Task: estimate the r2SCAN result for tetragonal Hf-Rh-Cu compound Hf₃RhCu₂(110) in P4/mmm (9.2-Å-thick slab).
Answer: average nearest-neighbor distance ⟨d_NN⟩ 2.680 Å, slab thickness between the outermost nuclei 7.121 Å and shortest interatomic distance d_min 2.658 Å

Task: estimate the r2SCAN result for tetragonal Mg-La-Y compound Mg₅LaY₂(100) in I4/mmm (7.9-Å-thick slab).
Answer: average nearest-neighbor distance ⟨d_NN⟩ 3.186 Å, slab thickness between the outermost nuclei 5.559 Å and shortest interatomic distance d_min 3.075 Å

Q: What does r2SCAN give for tetragonal Ti-Cu-Zn compound Ti₃CuZn₂(110) in P4/mmm (3.9-Å-thick slab)?
A: The average nearest-neighbor distance ⟨d_NN⟩ is 2.563 Å, the slab thickness between the outermost nuclei is 1.919 Å and the shortest interatomic distance d_min is 2.482 Å.

Task: estimate the r2SCAN result for hexagonal titanium iridium germanide Ti₃Ir₂Ge₃(101̄0) in P6̄2m (6.1-Å-thick slab).
Answer: average nearest-neighbor distance ⟨d_NN⟩ 2.548 Å, slab thickness between the outermost nuclei 4.095 Å and shortest interatomic distance d_min 2.498 Å

Q: What does r2SCAN give for tetragonal Sc-Zr-Ni compound Sc₄ZrNi₅(101) in P4/mmm (9.2-Å-thick slab)?
A: The average nearest-neighbor distance ⟨d_NN⟩ is 2.591 Å, the slab thickness between the outermost nuclei is 8.125 Å and the shortest interatomic distance d_min is 2.483 Å.

Q: What does r2SCAN give for trigonal Y₃PTe₂(101̄0) in P3̄m1 (10.7-Å-thick slab)?
A: The average nearest-neighbor distance ⟨d_NN⟩ is 2.873 Å, the slab thickness between the outermost nuclei is 9.989 Å and the shortest interatomic distance d_min is 2.710 Å.

Q: What does r2SCAN give for trigonal Cr-Al compound Cr₂Al(101̄0) in P3̄m1 (10.5-Å-thick slab) (remark: doubtful)?
A: The average nearest-neighbor distance ⟨d_NN⟩ is 2.455 Å, the slab thickness between the outermost nuclei is 9.443 Å and the shortest interatomic distance d_min is 2.411 Å.

Task: estimate the r2SCAN result for the (11-20) surface of SrPdSb in P-6m2 (9.1 Å film).
Answer: average nearest-neighbor distance ⟨d_NN⟩ 2.807 Å, slab thickness between the outermost nuclei 7.276 Å and shortest interatomic distance d_min 2.573 Å

Task: estimate the r2SCAN result for hexagonal scandium molybdenum carbide ScMoC₂(112̄0) in P6₃/mmc (6.2-Å-thick slab).
Answer: average nearest-neighbor distance ⟨d_NN⟩ 1.969 Å, slab thickness between the outermost nuclei 4.668 Å and shortest interatomic distance d_min 1.489 Å

Q: What does r2SCAN give for tetragonal Y₃Te₂Se(001) in I4/mmm (9.1-Å-thick slab)?
A: The average nearest-neighbor distance ⟨d_NN⟩ is 2.859 Å, the slab thickness between the outermost nuclei is 6.603 Å and the shortest interatomic distance d_min is 2.672 Å.

Q: What does r2SCAN give for rhombohedral ordered In₀.₇₅Ga₀.₂₅P₀.₂₅Sb₀.₇₅(112̄0) in R3m (11.1-Å-thick slab)?
A: The average nearest-neighbor distance ⟨d_NN⟩ is 2.654 Å, the slab thickness between the outermost nuclei is 9.892 Å and the shortest interatomic distance d_min is 2.514 Å.

Task: estimate the PBEsol result for tetragonal Mn-Fe compound MnFe₄(001) in I4/mmm (7.0-Å-thick slab).
Answer: average nearest-neighbor distance ⟨d_NN⟩ 2.401 Å, slab thickness between the outermost nuclei 5.583 Å and shortest interatomic distance d_min 2.396 Å

Task: estimate the r2SCAN result for tetragonal Sr-Ca-Zn compound SrCa₂Zn₂(100) in I4/mmm (7.4-Å-thick slab).
Answer: average nearest-neighbor distance ⟨d_NN⟩ 2.895 Å, slab thickness between the outermost nuclei 5.351 Å and shortest interatomic distance d_min 2.406 Å

Task: estimate the r2SCAN result for the (11-20) surface of RbScGeCl6 in P312 (13.3 Å film).
Answer: average nearest-neighbor distance ⟨d_NN⟩ 2.513 Å, slab thickness between the outermost nuclei 12.71 Å and shortest interatomic distance d_min 2.274 Å

Q: What does r2SCAN give for tetragonal lanthanum copper phosphide LaCu₂P₂(100) in I4/mmm (7.7-Å-thick slab)?
A: The average nearest-neighbor distance ⟨d_NN⟩ is 2.426 Å, the slab thickness between the outermost nuclei is 6.185 Å and the shortest interatomic distance d_min is 2.217 Å.

Q: What does PBEsol give for a thin (010)-oriented layer of Ti-Co-Al compound TiCoAl₄ (~10 Å thick, indexed on the ordered crystal's axes, outermost Al replaced by Pt)?
A: The average nearest-neighbor distance ⟨d_NN⟩ is 2.455 Å, the distance between the outermost atomic planes is 8.017 Å and the d_NN between a substituted site and the rest of the film is 2.421 Å.

Task: estimate the HSE06 result for orthorhombic ordered Ga₀.₄Al₀.₆As₀.₆Sb₀.₄(100) in Imm2 (4.1-Å-thick slab).
Answer: average nearest-neighbor distance ⟨d_NN⟩ 2.465 Å, slab thickness between the outermost nuclei 3.572 Å and shortest interatomic distance d_min 2.387 Å

Q: What does r2SCAN give for the (110) surface of Fe4CoPt2Ni in P4mm (5.7 Å film)?
A: The average nearest-neighbor distance ⟨d_NN⟩ is 2.484 Å, the slab thickness between the outermost nuclei is 4.249 Å and the shortest interatomic distance d_min is 2.334 Å.

Q: What does r2SCAN give for rhombohedral Mo-Pd compound MoPd₄(101̄1) in R3̄m (7.1-Å-thick slab)?
A: The average nearest-neighbor distance ⟨d_NN⟩ is 2.673 Å, the slab thickness between the outermost nuclei is 6.537 Å and the shortest interatomic distance d_min is 2.629 Å.

Task: estimate the r2SCAN result for hexagonal Ba₃IrC₃N₃(0001) in P6₃/m (8.6-Å-thick slab).
Answer: average nearest-neighbor distance ⟨d_NN⟩ 1.760 Å, slab thickness between the outermost nuclei 5.832 Å and shortest interatomic distance d_min 1.233 Å

Task: estimate the r2SCAN result for the (110) surface of SnCoGe in F-43m (6.2 Å film).
Answer: average nearest-neighbor distance ⟨d_NN⟩ 2.501 Å, slab thickness between the outermost nuclei 4.449 Å and shortest interatomic distance d_min 2.430 Å

Q: What does r2SCAN give for tetragonal tantalum ruthenium oxide TaRuO₄(110) in I4₁md (9.6-Å-thick slab)?
A: The average nearest-neighbor distance ⟨d_NN⟩ is 1.919 Å, the slab thickness between the outermost nuclei is 9.233 Å and the shortest interatomic distance d_min is 1.850 Å.

Q: What does HSE06 give for orthorhombic ordered Cd₀.₈Hg₀.₂S₀.₈Se₀.₂(010) in Imm2 (8.3-Å-thick slab)?
A: The average nearest-neighbor distance ⟨d_NN⟩ is 2.500 Å, the slab thickness between the outermost nuclei is 6.803 Å and the shortest interatomic distance d_min is 2.467 Å.

Task: estimate the PBEsol result for a thin (110)-oriented layer of Co-Pt-Ni-Al compound Co₂Pt₂NiAl (~8 Å thick, outermost Al replaced by Ti).
Answer: average nearest-neighbor distance ⟨d_NN⟩ 2.445 Å, distance between the outermost atomic planes 6.218 Å and d_NN between a substituted site and the rest of the film 2.397 Å

Q: What does r2SCAN give for the (100) surface of YRh2B2C in I4/mmm (7.5 Å film)?
A: The average nearest-neighbor distance ⟨d_NN⟩ is 1.876 Å, the slab thickness between the outermost nuclei is 5.696 Å and the shortest interatomic distance d_min is 1.458 Å.

Q: What does HSE06 give for trigonal cadmium cobalt fluoride CdCo₂F₆(101̄0) in P3̄1m (9.0-Å-thick slab)?
A: The average nearest-neighbor distance ⟨d_NN⟩ is 1.995 Å, the slab thickness between the outermost nuclei is 7.908 Å and the shortest interatomic distance d_min is 1.896 Å.

Q: What does PBEsol give for orthorhombic PBr₅(001) in Pbcm (8.4-Å-thick slab)?
A: The average nearest-neighbor distance ⟨d_NN⟩ is 2.300 Å, the slab thickness between the outermost nuclei is 7.818 Å and the shortest interatomic distance d_min is 2.191 Å.

Task: estimate the r2SCAN result for tetragonal Pd-Au-Ag compound Pd₄Au₄Ag(100) in I4/mmm (8.4-Å-thick slab).
Answer: average nearest-neighbor distance ⟨d_NN⟩ 2.770 Å, slab thickness between the outermost nuclei 7.039 Å and shortest interatomic distance d_min 2.707 Å

Q: What does r2SCAN+D3(BJ) give for a sheet of SnSb3Te6 in Cm (2 layers)?
A: The average nearest-neighbor distance ⟨d_NN⟩ is 3.005 Å, the distance between the outermost atomic planes is 17.69 Å and the average layer-to-layer distance is 10.30 Å.

Task: estimate the r2SCAN result for the (100) surface of BaMgAgGe2 in I-4m2 (9.0 Å film).
Answer: average nearest-neighbor distance ⟨d_NN⟩ 2.763 Å, slab thickness between the outermost nuclei 6.956 Å and shortest interatomic distance d_min 2.420 Å

Q: What does r2SCAN+D3(BJ) give for a two-dimensional crystal of rhombohedral niobium sulfide NbS₂ in R3̄m (layer count 4)?
A: The average nearest-neighbor distance ⟨d_NN⟩ is 2.472 Å, the distance between the outermost atomic planes is 21.20 Å and the average layer-to-layer distance is 6.048 Å.

Q: What does r2SCAN give for rhombohedral titanium selenide Ti₂Se₃(101̄1) in R3̄c (5.2-Å-thick slab)?
A: The average nearest-neighbor distance ⟨d_NN⟩ is 2.504 Å, the slab thickness between the outermost nuclei is 3.420 Å and the shortest interatomic distance d_min is 2.457 Å.